DFT results

r2SCAN meta-GGA gives the (11-20) surface of IrO3 (space group R-3c) a work function of 6.79 eV. phonons alone in r2SCAN, at 300 K predicts that LaYZnAl3 (space group R3m) (spin-orbit: if heavy) has a phonon-limited resistivity at 300 K in r2SCAN, with any correction for spin-orbit coupling of 40.41 μΩ cm and a mean free path of electrons at 300 K in r2SCAN, with any correction for spin-orbit coupling of 4.8 nm. r2SCAN+rVV10 gives Tl5Hg2Te5 (space group C2/m) a spin polarisation of the current, negative for the minority spin of 0.00 %, a root-mean-square Fermi velocity of 5.40 10⁵ m/s, a lowest plasma frequency of any direction of 2.06 eV, a resistivity times mean free path of 55.2 10⁻¹⁶ Ω m², a resistivity times mean free path, along the best axis of 44.8 10⁻¹⁶ Ω m² and a resistivity times mean free path, along the worst axis of 62.7 10⁻¹⁶ Ω m². r2SCAN+rVV10 predicts that ZrPd2 (space group I4/mmm) has a magnetic moment of 0.00 μB per atom. r2SCAN0 predicts that cristobalite-like BPO4 has a static dielectric constant of 4.5. PBEsol, with HSE06's band energies gives CsKAg2Te2 (space group P-3m1) an acoustic phonons' share of the holes' resistance, to the nearest 5% of 0.00 %, a momentum relaxation time of holes of 30 fs, a hole mobility along c, where the crystal is tetragonal, trigonal or hexagonal of 24 cm²/(V s), a hole mobility from full matrix elements, along the best axis of 340 cm²/(V s), a size of the Seebeck coefficient with 10¹⁸ holes per cm³, by that model of 350 μV/K and a holes' density-of-states mass on HSE06's bands of 0.36 mₑ. r2SCAN, for the best-conducting or the mean polarisation predicts that Zr3Cu4Si2 (space group P-62m) (remark: above a zero of ε1 at 1.18 eV that is too damped to count) has an energy of the lowest plasmon for the best-conducting or the mean polarisation of 16.13 eV. a fit to the RPA's screening (on r2SCAN's bands) predicts that CaBeO2 (space group I-42d) has an inverse range of the screening of 1.48 Å⁻¹. HSE06 hybrid DFT predicts that LiNiVO4 (space group Imma) has a free path beyond which half of the heat is carried at 300 K by the Boltzmann equation in HSE06 of 24.9 nm and a share of the heat-carrying phonons' scattering that is by four-phonon collisions at 300 K by the Boltzmann equation in HSE06 of 8.0 %. G₀W₀@r2SCAN predicts that SrInBi (space group Pnma) has a lifetime of electrons at 2 eV by G0W0 of 7.8 fs, an inelastic mean free path of electrons at 2 eV by G0W0 of 3.21 nm, an inelastic mean free path of electrons at 5 eV by G0W0 of 0.8 nm, a lifetime of holes at 2 eV by G0W0 of 9.0 fs and an inelastic mean free path of holes at 2 eV by G0W0 of 2.8 nm. TASK predicts that chalcopyrite BeSiAs2 has a calculated excess of the least direct gap over the band gap in TASK of 0.03 eV. HSE06+D3 gives PbS (space group Pnma) a calculated least direct gap of 1.70 eV, a density of 7.97 g/cm³ and an energy above competing phases of 13 meV/atom. In the lab, PbS (galena, Fm-3m) shows a density of 7.6 g/cm³. In the lab, PbS (rocksalt, Fm-3m) shows a smallest direct gap of 0.41 eV (300 K). r2SCAN meta-GGA predicts that AgCuTiTe3 (space group C2/m) has a volume of 25.2 Å³ per atom. AMSET without the carriers' screening of phonons (r2SCAN's bands fitted to HSE06's, with spin-orbit coupling) gives antifluorite Mg2Ge (space group Fm-3m) a mobility of holes at 300 K by AMSET of 148 cm²/(V s), a peak power factor with holes at 300 K by AMSET of 23.3 μW/(cm K²), a Seebeck coefficient with 10¹⁹ holes per cm³ at 300 K by AMSET of 280 μV/K, a peak figure of merit with holes at 300 K for an assumed lattice of 0.39, a mobility of holes at 300 K by AMSET along the second-best axis of 148 cm²/(V s) and a rate at which polar phonons scatter holes in the pure crystal at 300 K of 26.4 per ps. Experimentally, it has a hole mobility of 110 cm²/(V s) (298 K). r2SCAN meta-GGA gives GdZrCo4B4 (space group P4/mmm) a volume of 11.1 Å³ per atom. r2SCAN meta-GGA predicts that SrHfN2 (space group P4/nmm) has a volume of 16.6 Å³ per atom. Boltzmann equation in r2SCAN+U, with Ca's mass set to 300 gives CaV4O9 (space group P4/n) (temperature: 300, grain: 50, mass of: Ca, mass: 300.0) (remark: without scattering by spins) a lattice thermal conductivity along b at 300 K by the Boltzmann equation in r2SCAN+U, with one element's mass changed of 6.26 W/(m K), a lattice thermal conductivity along c at 300 K by the Boltzmann equation in r2SCAN+U, with one element's mass changed of 3.32 W/(m K) and a mean lattice thermal conductivity in grains of 50 nm at 300 K by the Boltzmann equation in r2SCAN+U, with one element's mass changed of 2.80 W/(m K). r2SCAN meta-GGA predicts that BeGa2O4 (space group R-3) has a density of 4.53 g/cm³, an energy above competing phases of 14 meV/atom and a cohesive energy of 5.30 eV/atom. AMSET without the carriers' screening of phonons (r2SCAN's bands fitted to HSE06's, with spin-orbit coupling) predicts that BiSb3Te6 (space group R3m) has a mobility of electrons at 300 K by AMSET of 277 cm²/(V s), a peak power factor with electrons at 300 K by AMSET of 8.0 μW/(cm K²), a Seebeck coefficient with 10¹⁹ electrons per cm³ at 300 K by AMSET of -142 μV/K, a peak figure of merit with electrons at 300 K for an assumed lattice of 0.19, a mobility of electrons at 300 K by AMSET along the second-best axis of 390 cm²/(V s) and a rate at which polar phonons scatter electrons in the pure crystal at 300 K of 24.6 per ps. HSE06 hybrid DFT gives ZrTa2O7 (space group Pa-3) a formation energy of -3.06 eV per atom. linear response in r2SCAN gives ScZr2Bi (space group Cmcm) an electron-phonon coupling λ of 0.49. r2SCAN meta-GGA predicts that Hf2ZrN4 (space group Pnma) has a density of 10.29 g/cm³, an energy above competing phases of 56 meV/atom and a cohesive energy of 7.17 eV/atom. r2SCAN meta-GGA predicts that a (20-21) slab of Ti6Ga2C (space group P-3m1) has a surface energy of 1.87 J/m². r2SCAN meta-GGA gives PbTiS2 (space group R-3m) a bulk modulus of 53 GPa. r2SCAN meta-GGA predicts that Cu2Al2TeSe3 (space group C2) has a density of 4.94 g/cm³, an energy above competing phases of 16 meV/atom and a cohesive energy of 3.76 eV/atom. r2SCAN meta-GGA gives Sc6Ir2O (space group P21/c) a magnetic moment of 0.00 μB per atom. Boltzmann equation in r2SCAN+rVV10, with S's mass set to 156 predicts that BiCuPtS3 (space group P212121) (temperature: 300, mass of: S, mass: 156.0) has a share of the lattice thermal conductivity that is tunnelling between modes at 300 K by the Boltzmann equation in r2SCAN, with one element's mass changed of 5.48 %, a share of the heat-carrying phonons' scattering that is by four-phonon collisions at 300 K by the Boltzmann equation in r2SCAN, with one element's mass changed of 7.4 %, a free path beyond which half of the heat is carried at 300 K by the Boltzmann equation in r2SCAN, with one element's mass changed of 44.9 nm, a lattice thermal conductivity along a at 300 K by the Boltzmann equation in r2SCAN, with one element's mass changed of 2.18 W/(m K), a lattice thermal conductivity along b at 300 K by the Boltzmann equation in r2SCAN, with one element's mass changed of 2.71 W/(m K) and a lattice thermal conductivity along c at 300 K by the Boltzmann equation in r2SCAN, with one element's mass changed of 1.74 W/(m K). r2SCAN meta-GGA gives BaPd (space group Cmcm) a ratio of the second-greatest to the greatest of the three principal plasma energies of 0.71, a share of sunlight that a flat surface absorbs of 53 %, a transmittance of daylight through a film 10 nm thick of 38 %, a plasmonic quality −ε1/ε2 at 633 nm of 0.00, a reflectance at 633 nm of 42 % and a contrast of the reflectance between polarisations at 633 nm of 15 points. r2SCAN, quasi-harmonic to first order predicts that Cr4GeS8 (space group F-43m) has a mean linear thermal expansion at 300 K by r2SCAN of 9.7 10⁻⁶/K, a mean linear thermal expansion from 300 to 1000 K by r2SCAN of 10.6 10⁻⁶/K, a mean Grüneisen parameter at 300 K by r2SCAN of 0.917 and a thermal pressure coefficient at 300 K by r2SCAN of 1.79 MPa/K. r2SCAN meta-GGA predicts that a (10-11) slab of LuAl3C3 (space group P63/mmc) (remark: may be polar) has a surface energy of 2.22 J/m². r2SCAN meta-GGA predicts that cubic K2MnF6 has a shear modulus of 12 GPa and a Young's modulus of 30 GPa. rev-vdW-DF2 predicts that Ga3AsTe2Se (space group Cm) has a formation energy of -0.35 eV per atom.